First-principles data

PBEsol run on (010) SnGeN2 surface [Ima2, no. 46], 11.5 Å thick layer finished: ionization potential = 4.51 eV
rev-vdW-DF2 run on IrAgSi2 [Pmn2_1, no. 31] finished: DOS within ~0.2 eV of E_F = 0.337 states/eV per atom
r2SCAN run on Sn2Ge2Te5Se3, sheet (remark: doubtful) finished: work function φ = 5.28 eV
SevenNet-0 (machine-learned potential) run on PtNiAl2 [I4/mmm], (100) surface, 4.1 Å film finished: surface energy σ = 1.37 J m⁻²
MACE-MPA-0 (machine-learned potential) run on (11-20) MnZn4Se5 surface [R3m, no. 160], 8.2 Å thick layer finished: surface energy σ = 0.34 J m⁻²
PBEsol run on NbWCN [Pmm2, no. 25], neutral C vacancy (V_C), vs. pure elements, 32 atoms/cell finished: ΔE_f = 2.93 eV
PBE0@PBE run on wurtzite SiGe finished: computed energy gap = 1.58 eV; vs experiment: Si0.5Ge0.5 (alloy, amorphous): optical gap = 1.45 eV (film, hydrogenated a-Si,Ge:H, about 50 at.% Ge, glow discharge, Tauc plot)
TPSS run on Ti3PdSi4 [Pm, no. 6], Si-site Bi (Bi_Si) (site 4 of 4), 6.25% Bi doping finished: DOS within ~0.4 eV of E_F = 0.563 states/eV per atom
SevenNet-0 (machine-learned potential) run on (010) CoNiGeSi surface [Pmc2_1, no. 26], 17.5 Å thick layer finished: surface energy σ = 1.66 J m⁻²
PBE run on Hf2ZrSe6, Hf-site Ta (Ta_Hf) in a sheet, 25% Ta doping finished: work function φ = 5.21 eV
r2SCAN+SOC run on (100) SnPb2CGe2 surface [I-4m2, no. 119], 8.3 Å thick layer finished: work function φ = 4.48 eV
PBEsol run on gamma-nickel orthosilicate (remark: doubtful) finished: computed largest energy gap near the Fermi level = 0.668 eV, computed occupied-unoccupied gap = 0.668 eV